We ran HSE06 on indium incorporated on the niobium sublattice in zeta-Nb2O5 and found that its In–O nearest-neighbour bond length for charge 0 is 2.01 Å, its In dopant offset from the lattice site at q = 0 is 0.26 Å, its In–O nearest-neighbour bond length for charge -1 is 2.08 Å, its In dopant offset from the lattice site at q = -1 is 0.16 Å, its In–O nearest-neighbour bond length for charge -2 is 2.05 Å and its In dopant offset from the lattice site at q = -2 is 0.09 Å. We ran binary-encounter-Bethe (BEB) theory on Hartree-Fock orbitals with an ωB97M-V threshold on gaseous IrCl2 (name: iridium dichloride) (remark: not checked against measurements; Hartree-Fock's electronic state may differ from DFT's) and found that its σ_max (total electron-impact ionization) is 10.7 Å² and its electron energy at the ionization cross section maximum is 74 eV. When an In atom (bonded to 5 O; to 6 O without the defect; 3.98 Å from the defect) at an O vacancy holding two H (charge +2; as one H on metal and a hydroxyl; the missing O was bonded to 3 In and 1 Ga; nearest metals In at 2.2 Å, In at 2.2 Å, In at 2.3 Å, Ga at 2.4 Å and In at 3.1 Å) in amorphous In-Ga-Zn oxide (In:Ga:Zn = 4:1:1) is calculated with HSE06 on r²SCAN geometries (remark: such values missed their lab check, which had only other elements; a learned potential made the glass; the sign means little, as η is near 1), the ¹¹⁵In C_Q is 248 MHz. We ran PBEsol on the band of the wag of CH2 bonded to C and N (mixed with the umbrella of CH3 bonded to C; 3 modes per cell) at the reacting site after the step Si-H* + Hf(NEtMe)4 → Si-Hf(NEtMe)3* + HNEtMe on H/Si(100)-(2×1) at 1 ML coverage (one H on each dimerized Si) (cell area 1.2 nm²) (remark: the product may have lower forms) and found that its intensity-weighted centroid of the harmonic frequencies is 1307 cm^-1. When a tungsten interstitial in Al1 N1 (direction-averaged value for charge-neutral defects) is calculated with PBEsol (partly with r²SCAN force constants) + T-matrix and Boltzmann transport (remark: the same calculation in r2SCAN missed its lab check; rough, as it's largely extrapolated to long waves; from a small supercell, whose images affect the defect strongly), the phonon thermal conductivity at room temperature and a defect density of 1 × 10²¹ cm⁻³ is 19.2 W m-1 K-1. We ran optB88-vdW//rev-vdW-DF2 on CH3CH2C_ad → CH3CHC_ad + H_ad on TiSi2(021) (C49 phase, Si termination, axes b > c > a) (remark: not checked against measurements) and found that its reaction energy with each species adsorbed separately is 0.33 eV. When gaseous ZrBr (name: zirconium monobromide) is calculated with ωB97X-D3(BJ) (remark: a ground state's spin is unsure), the Hirshfeld atomic charge of Zr is 0.26 e, the Hirshfeld atomic charge of Br is -0.26 e, the Hirshfeld spin population ρ_spin(Zr) is 2.93 and the Hirshfeld spin population ρ_spin(Br) is 0.07. We ran r2SCAN on copper interstitial in amorphous WO3 (for q = +2, averaged over cells with only the lowest-energy site of each counted) (remark: a learned potential made the glass) and found that its Bader partial charge of copper is 1.36 e and its M_tot is 1 μB.